With r²SCAN, we obtain for monoclinic Cs$_{2}$PdSe$_{2}$O$_{6}$ [#12] a mean Bader basin volume (Cs) of 38.5 Å³, a mean Bader basin volume (Pd) of 21.5 Å³, a mean Bader basin volume (Se) of 17.4 Å³ and a mean Bader basin volume (O) of 16.7 Å³.